Within harmonic transition-state theory on RPBE//rev-vdW-DF2, the reaction SiH2Cl2* → SiH2Cl* + Cl* on Si-terminated C54-TiSi2(111) precovered with 4.4 CH3CH(CH3)O per nm² (1.36 nm² cell) (remark: the layer has a lower arrangement that the search missed; the surface itself rearranges; counts from the reactant's rearranged layer; the top may be too high, as its layer is in a higher form than the reactant's; the search may have missed a lower arrangement of the layer; getting through the layer probably has a higher barrier) is found to have a decadic logarithm of the reactive sticking coefficient at 300 °C in the absence of blocking by the layer of -26.9.
Within harmonic transition-state theory on optB88-vdW//rev-vdW-DF2, the reaction SiH3CH3* → SiH2CH3* + H* on Si-terminated tetragonal MoSi2(112) precovered with 4.0 PF3 per nm² (slab area 1.24 × 10⁻¹⁴ cm² per cell) (remark: the same calculation in rev-vdW-DF2 missed its lab check on clean surfaces' barriers; the layer has a lower arrangement that the search missed; the surface itself rearranges; counts from the reactant's rearranged layer; the top may be too high, as its layer is in a higher form than the reactant's; the search may have missed a lower arrangement of the layer; only an estimate, as no saddle converged) is found to have a decadic logarithm of the reactive sticking coefficient at 300 °C in the absence of blocking by the layer of -7.4.
Within harmonic transition-state theory on rev-vdW-DF2, Ta(CH3)3Cl2(ads) → Ta(CH3)3Cl(ads) + Cl(ads) on Al3Ta(110) (Al termination, H precoverage 17.2 nm⁻²) (slab area 1.4 × 10⁻¹⁴ cm² per cell) (remark: this method missed its lab check on clean surfaces' barriers; the barrier may be too high, as the path starts above the reactants' lowest state; the surface itself rearranges; the layer rearranges into a higher form than its reference, and a lower one may exist; the search may have missed a lower arrangement of the layer; may include a further rebuilding of the surface; any barrier to entering the layer is left out; may be too fast, as any rise to the separated fragments isn't counted) is found to have a decadic logarithm of the reactive sticking coefficient at 300 °C in the absence of blocking by the layer of -6.9.
Within harmonic transition-state theory on RPBE//rev-vdW-DF2, the reaction Ni(iPr-amd)2* → Ni(CH3CH(CH3)NC(CH3)NC(CH3)CH3)(iPr-amd)* + H* on Al/Ni-terminated NiAl(110) precovered with 8.5 H per nm² (1.64 nm² cell, iPr-amd: N,N'-diisopropylacetamidinate) (remark: the barrier may be far too high, as the path may not begin at the reactant's lowest pose; the surface itself rearranges; any barrier to entering the layer is left out; may be too fast, as any rise to the separated fragments isn't counted) is found to have a decadic logarithm of the reactive sticking coefficient at 300 °C in the absence of blocking by the layer of -26.9.
the reaction RhCp(CO)2* → Rh(CO)2* + (Cp)* on Rh(211) precovered with 1.7 (Cp) per nm² (1.78 nm² cell) was studied in harmonic transition-state theory on optB88-vdW//rev-vdW-DF2 (remark: the same calculation in rev-vdW-DF2 missed its lab check on clean surfaces' barriers; the layer rearranges into a higher form than its reference, and a lower one may exist; the search may have missed a lower arrangement of the layer; may be too fast, as any rise to the separated fragments isn't counted), where its decadic logarithm of the reactive sticking coefficient at 300 °C in the absence of blocking by the layer equals 0.0.
Nb(CH3)3Cl2(ads) → Nb(CH3)3Cl(ads) + Cl(ads) on NbSi2(10-12) (Si termination, H precoverage 9.8 nm⁻²) (slab area 1.53 × 10⁻¹⁴ cm² per cell) was studied in harmonic transition-state theory on rev-vdW-DF2 (remark: this method missed its lab check on clean surfaces' barriers; the saddle has no imaginary mode on a rigid slab; the surface itself rearranges; the layer rearranges into a higher form than its reference, and a lower one may exist; may be too fast, as any rise to the separated fragments isn't counted), where its decadic logarithm of the reactive sticking coefficient at 300 °C in the absence of blocking by the layer equals -3.6.
the surface step Al(CH3)3(ads) → Al(CH3)2(ads) + CH3(ads) on Al/Ir-terminated IrAl(110) with a preadsorbed F coverage of 9.8 nm⁻² (slab area 1.02 × 10⁻¹⁴ cm² per cell) was studied in harmonic transition-state theory on r2SCAN+rVV10//rev-vdW-DF2 (remark: the same calculation in rev-vdW-DF2 missed its lab check on clean surfaces' barriers; the layer has a lower arrangement that the search missed; the surface itself rearranges; the layer rearranges into a higher form than its reference, and a lower one may exist; the search may have missed a lower arrangement of the layer; may include a further rebuilding of the surface; an earlier saddle may be higher), where its decadic logarithm of the reactive sticking coefficient at 300 °C in the absence of blocking by the layer equals 0.0.
the reaction Mo(CH2CHCH2)Cp(CO)2* → Mo(cyclo[CCHCHCHCH])(CH2CHCH2)(CO)2* + H* on Mo(321) precovered with 1.8 (Cp) per nm² (1.67 nm² cell) was studied in harmonic transition-state theory on optB88-vdW//rev-vdW-DF2 (remark: the same calculation in rev-vdW-DF2 missed its lab check on clean surfaces' barriers; may be too fast, as any rise to the separated fragments isn't counted), where its decadic logarithm of the reactive sticking coefficient at 300 °C in the absence of blocking by the layer equals 0.0.